Simulation summary

Task: estimate the r2SCAN meta-GGA result for orthorhombic AuCu3Sr2 [No. 69].
Answer: interband part of Im ε(ω) at a photon energy of 3 eV 7.6 and interband part of Im ε(ω) at a photon energy of 5 eV 3.1

Q: What does HSE06 hybrid DFT give for hexagonal VAgS2 [No. 194]?
A: The maximum absolute local magnetic moment on V (atomic-sphere integration) is 1.27 μB.